DFT results

- a Ge vacancy near the interface of GeO2 on Ge(001), 8.4 Å into the Ge from interface 2, at a site bonded to 4 Ge: HISS (remark: one site in one model; shallow levels aren't counted) thermodynamically stable charge state with the Fermi level at the Ge valence band maximum 0.00 e, stable charge q with the Fermi energy at the bottom of the Ge conduction band -3 e